Calculated properties

ωB97X-D3(BJ) predicts that gaseous TaEtCl2⁻ (doublet, anion of: dichloro(ethyl)tantalum) (remark: a ground state's spin is unsure) has a Hirshfeld charge on the Ta atom of -0.01 e, a Hirshfeld charge on the ethyl ligand of -0.35 e, a least positive Hirshfeld charge on one Cl atom of -0.33 e, a most positive Hirshfeld charge on one Cl atom of -0.32 e, a Hirshfeld spin population on the Ta atom of 0.90 and a Hirshfeld spin population on the ethyl ligand of 0.05.

RPBE//rev-vdW-DF2 gives Al(CH3CH(CH2)CH3)2Br adsorbed on Al-terminated γ-TiAl(110) (remark: the same calculation in rev-vdW-DF2 missed its lab check; some starts fell apart, so it may be short-lived) an adsorption energy (negative if bound) of -0.11 eV and a formation energy (against Al(s), HBr(g), CH4(g) and H2(g)) of 5.14 eV.

r2SCAN+rVV10 gives a (100)-cut slab of B1-MgO (Fm-3m) with 7 cationic layers and vacuum on both sides (bare 3×3 slab) (remark: not checked against measurements) an effective coordination number in cation layer 1 (counted from the surface, mean of both faces) of 5.0, an effective coordination number in cation layer 2 (counted from the surface, mean of both faces) of 6.0, an effective coordination number in cation layer 3 (counted from the surface, mean of both faces) of 6.0 and an effective coordination number in cation layer 4 (counted from the surface, mean of both faces) of 6.0.

optB88-vdW//rev-vdW-DF2 gives the reaction IrO(EtCp)* → IrO* + (EtCp)* on Ir(211) (remark: the same calculation in rev-vdW-DF2 missed its lab check; no saddle, as the path falls straight to the products) an energy of the proposed path's top above the adsorbed reactant of 0.16 eV.

RPBE + harmonic transition-state theory on rescaled r2SCAN geometries and vibrations gives fluorine diffusing interstitially in rhodium aluminide in Pm-3m (remark: not checked against measurements; most of the impurity would be trapped at vacancies, so a measured diffusivity would be lower) a log10 of the diffusivity in m²/s (100 °C) of -13.0, a log10 of the diffusivity in m²/s (400 °C) of -10.1, a log10 of the diffusivity in m²/s (800 °C) of -8.8, an activation energy of diffusion (Arrhenius slope at 400 °C) of 0.48 eV and a log10 of the diffusion prefactor D0 in m²/s (400 °C) of -6.5.

HSE06 predicts that the point defect W(Al) in aluminium nitride has a zero phonon line (electron capture at charge +2) of 3.34 eV, a relaxation energy (electron capture at charge +2) of 0.84 eV, a mean phonon energy (electron capture at charge +2) of 98 meV, a lower bound on the Huang Rhys factor (electron capture at charge +2) of 8.5, a classical barrier to nonradiative capture (electron capture at charge +2) of 1.87 eV and an emission peak if radiative (electron capture at charge +2) of 2.50 eV.

r2SCAN-D4//ωB97X-D3(BJ) gives the gas-phase ion-pair formation e⁻ + ZnEt(NHMe) → ZnEt⁻ + NHMe⁺ (rearranged) + e⁻ (remark: not checked against measurements) a thermochemical threshold energy at 0 K of 8.47 eV.

HSE06 on r2SCAN+rVV10 geometries gives the 180° domain wall on (110) in polar orthorhombic (Pca21) HfO2 (with the tetragonal pattern kept and the polar layers in register) (remark: not checked against measurements) a wall energy of 350.4 mJ/m² and a barrier for the whole wall to move one step (with oxygen staying in its cation tetrahedron) of 66.8 mJ/m².

optB88-vdW//rev-vdW-DF2 predicts that CH2CHC(a) → CHCHC(a) + H(a) on the Al-terminated (001) face of θ-CuAl2 (remark: the same calculation in rev-vdW-DF2 missed its lab check) has an activation barrier from the adsorbed reactant of 1.43 eV.

HSE06 on r2SCAN geometries gives an O atom (bonded to 3 In; to 4 In without the defect; 2.84 Å from the defect) at an O vacancy holding one H (charge -1; as H on metal; the missing O was bonded to 3 In; nearest metals In at 1.8 Å, In at 1.9 Å, In at 2.2 Å, In at 3.5 Å and In at 3.5 Å) in amorphous In2O3 (remark: such values missed their lab check; a learned potential made the glass; it may ionize in a larger cell; metals trap two of the electrons, and in HSE06 such forms are almost never as stable as charge +1) a quadrupole coupling C_Q of ¹⁷O of 5.23 MHz.

r²SCAN predicts that the point defect Va(Hf) in hafnon (hafnium(IV) silicate) (total spin moment of 0 μB in the -2 charge state and 1 μB in the -3 charge state) (remark: a lower electronic state was found; one charge is never the lowest (negative U); less sure for a partly filled level; the carrier changes its orbital on the way; one vibration describes it poorly; from an extrapolated curve; such barriers missed their lab check, and real ones can be far lower) has a classical capture barrier from the configuration-coordinate curves (hole capture at charge -3) of 0.12 eV.

transition-state theory on rev-vdW-DF2//r2SCAN+rVV10 gives the reaction HfCl4 → HfCl3* + Cl* at a full inhibitor layer of pyridine (bound by pyridine → C5H4N* + ½ H2; 4.6 per nm²) on bare molybdenum(110) (10 Pa gas pressure, 1.54 nm² cell) (remark: not checked against measurements; other bonds change too; the product can fall back, so it assumes a further step that takes 1 s; with estimated vibrations) a log10 of the net rate per site in s⁻¹, ignoring competing reactions (150 °C) of -12.6, a log10 of the net rate per site in s⁻¹, ignoring competing reactions (250 °C) of -11.1 and a log10 of the net rate per site in s⁻¹, ignoring competing reactions (350 °C) of -11.4.

HSE06 on r2SCAN geometries gives a Zn atom (bonded to 4 O at 1.85 to 2.12 Å) in low-density amorphous InGaZnO4 (5.53 g/cm³) (pristine, quenched model 4) (remark: such values missed their lab check; a learned potential made the glass) a quadrupole coupling C_Q of ⁶⁷Zn of 29.9 MHz.

optB88-vdW//rev-vdW-DF2 gives the elementary step SiHI2* → SiI2* + H* on Si-terminated MoSi2(10-11) (hexagonal phase) (remark: not checked against measurements; the surface itself rearranges; an adsorbate has partly split) a reaction energy (each species adsorbed separately) of -0.54 eV.

r2SCAN+rVV10 gives perovskite SrTiO3 with 1 Mg for Ti and 2 Ta for Ti in 8 formula units (lowest arrangement found, stress-free, space group P1) (remark: not checked against measurements; its symmetry isn't settled) a mean bond length of Ti of 1.952 Å, a shortest bond of Ti of 1.845 Å, an effective coordination number of Ti of 5.8, a largest displacement of Ti from its ideal site of 0.11 Å and a largest displacement of O from its ideal site of 0.32 Å.

HSE06 predicts that the point defect B(Zr) in t-zirconium oxide (each chemical potential set to the energy per atom of the pure element) (remark: a hybrid suits this metal reservoir poorly; not checked against measurements) has a formation energy with Fermi level in mid gap of 5.77 eV, a most stable charge with Fermi level in mid gap of -1 e, a formation energy with Fermi level at valence band top (charge +3) of 1.71 eV and a formation energy with Fermi level at valence band top (charge -1) of 8.64 eV.